RhAl6Ge2 [P-62m]
functional: DFT-r2SCAN
formation energy: -0.25 eV atom⁻¹

SrNi3Si2 [P6/mmm]
functional: DFT-HSE06
remark: doubtful: it includes the strain energy of another functional's geometry
formation energy: -0.49 eV atom⁻¹